Simulation summary

According to r²SCAN, LiZrSe₂ in P-3m1, trigonal has a slope of ω(P) for the highest-energy phonon of 11.9 cm-1/GPa, a Gruneisen parameter of the highest phonon mode of 2.05, a minimum mode Grüneisen parameter for frequencies at or above 50 cm-1 of 0.83 and a B_0 of 55 GPa. According to r²SCAN, MgCuP in Pnma, orthorhombic has a slope of ω(P) for the highest-energy phonon of 4.7 cm-1/GPa, a Gruneisen parameter of the highest phonon mode of 1.40, a minimum mode Grüneisen parameter for frequencies at or above 50 cm-1 of 1.09 and a B_0 of 101 GPa. At the r²SCAN level, CuZn2InSe4 in I-42m shows a slope of ω(P) for the highest-energy phonon of 5.6 cm-1/GPa, a Gruneisen parameter of the highest phonon mode of 1.60, a minimum mode Grüneisen parameter for frequencies at or above 50 cm-1 of -1.3 and a B_0 of 63 GPa. At the r²SCAN level, Ti3GaC2 in P63/mmc shows a slope of ω(P) for the highest-energy phonon of 3.8 cm-1/GPa, a Gruneisen parameter of the highest phonon mode of 0.97, a minimum mode Grüneisen parameter for frequencies at or above 50 cm-1 of 0.96 and a B_0 of 171 GPa. According to r²SCAN, ThCr2Si2-type SrCo2Si2 in I4/mmm has a slope of ω(P) for the highest-energy phonon of 3.0 cm-1/GPa, a Gruneisen parameter of the highest phonon mode of 0.53, a minimum mode Grüneisen parameter for frequencies at or above 50 cm-1 of 0.15 and a B_0 of 70 GPa. According to r²SCAN, Hf₅Al₃N in P6₃/mcm, hexagonal has a slope of ω(P) for the highest-energy phonon of 5.8 cm-1/GPa, a Gruneisen parameter of the highest phonon mode of 1.38, a minimum mode Grüneisen parameter for frequencies at or above 50 cm-1 of 0.36 and a B_0 of 136 GPa. At the r²SCAN level, AgPS₃ in C2/m, monoclinic shows a slope of ω(P) for the highest-energy phonon of 8.4 cm-1/GPa, a Gruneisen parameter of the highest phonon mode of 0.19, a minimum mode Grüneisen parameter for frequencies at or above 50 cm-1 of -1.1 and a B_0 of 14 GPa. At the r²SCAN level, SrZnAsF in P4/nmm shows a slope of ω(P) for the highest-energy phonon of 6.3 cm-1/GPa, a Gruneisen parameter of the highest phonon mode of 1.26, a minimum mode Grüneisen parameter for frequencies at or above 50 cm-1 of 0.8 and a B_0 of 59 GPa. At the r²SCAN level, Ni₃Pt₅ in P4/mmm, tetragonal shows a slope of ω(P) for the highest-energy phonon of 2.4 cm-1/GPa, a Gruneisen parameter of the highest phonon mode of 2.33 and a B_0 of 241 GPa. According to r²SCAN, tetragonal BaO2 in I4/mmm has a slope of ω(P) for the highest-energy phonon of 4.7 cm-1/GPa, a Gruneisen parameter of the highest phonon mode of 0.40, a minimum mode Grüneisen parameter for frequencies at or above 50 cm-1 of 0.4 and a B_0 of 77 GPa. Measurements on BaO2 (I4/mmm) find a bulk modulus of 105 GPa. At the r²SCAN level, LaGa₂ in P6/mmm, hexagonal shows a slope of ω(P) for the highest-energy phonon of 4.4 cm-1/GPa, a Gruneisen parameter of the highest phonon mode of 1.28, a minimum mode Grüneisen parameter for frequencies at or above 50 cm-1 of 1.28 and a B_0 of 72 GPa. At the r²SCAN level, Ca₂V₂O₇ in P-1, triclinic shows a slope of ω(P) for the highest-energy phonon of 7.4 cm-1/GPa, a Gruneisen parameter of the highest phonon mode of 0.54 and a B_0 of 69 GPa.